Calculated properties

compound, symmetry, case, method, remark, result
Ge3Si7, Imm2, -, revTPSS, -, mean electron effective mass 0.24 electron masses
ordered Ga0.2Al0.8P, R3m, -, PET-OMat-S+D3(BJ) (machine-learned potential), -, volume 20.2 Å³ per atom
ordered W0.75Mo0.25, C2/m, Immm order, PBE, doubtful: it includes the strain energy of another functional's geometry, energy relative to the P2/m order -2.104 meV/atom
CoNi3Fe3Mn, Pmm2, at 9 GPa, r²SCAN, doubtful, volume 11.0 Å³ per atom
ScBi3Se3Te3, -, 2D sheet, HSE06, -, computed smallest direct gap 1.503 eV
MoSSe, -, "2D sheet, +2% biaxial strain in its plane", rSCAN, -, computed band gap 1.14 eV
MoW2Ge2Si4, C2/m, -, r²SCAN, -, volume 14.0 Å³ per atom
WTaC2, C2/m, -, r²SCAN, -, density of states within about 0.4 eV of the Fermi level 0.368 states/eV per atom